DFT results

Mo(110)/a-SiO2/Mo(110) stack with 1.8 additional O atoms per nm², interface 2 by GGA-PBEsol (remark: one small model of the interface; the same calculation in HSE06 failed its lab check) → electron barrier height Φ_B,n at the electrode/oxide interface 2.23 eV
N interstitial at a (011) twin boundary in C54-phase TiSi2, 0.88 solute atoms per nm², with a the shortest axis and c the longest by PBEsol + Landauer transport (remark: the same calculation in r2SCAN missed its lab check on pure metals' clean boundaries) → solute-induced increase in specific grain boundary resistance 0.182 fΩ m², Sharvin-corrected specific resistance 0.960 fΩ m², average electron reflection coefficient 37.0 %, Landauer–Büttiker conductance per unit area 0.3854 ×10¹⁵ S/m²
WSi2 (I4/mmm), Ta on W's site by r²SCAN (remark: not checked against measurements; may not be converged with the cell's size) → heat of solution of tantalum (references: bulk Ta and bulk W) -0.23 eV
β-Ga2O3 (space group C2/m) doped with 9.5×10²⁰ cm⁻³ Ce substituting for 2.5% of the Ga, periodic array of neutral dopants, site beside 6 O, at the undoped r2SCAN lattice, no spin-orbit coupling by r²SCAN (remark: not checked against measurements; dopant states pin the Fermi level, so the carrier count is an estimate) → mean energy of the minority-spin Ce f level in the conduction band (above the valence band edge) 5.47 eV, bottom of the minority-spin Ce f level in the conduction band (above the valence band edge) 5.19 eV, top of the minority-spin Ce f level in the conduction band (above the valence band edge) 6.04 eV, filling of the minority-spin Ce f level in the conduction band 0.0 %, share on Ce of the minority-spin Ce f level in the conduction band 85 %